Calculated properties

With B2GP-PLYP-D3(BJ)//ωB97X-D3(BJ), we obtain for the electron-induced dipolar dissociation of gaseous YHCl₂ into Cl⁻ and YHCl⁺ (remark: not checked against measurements) a thermodynamic threshold energy at 0 K of 8.23 eV.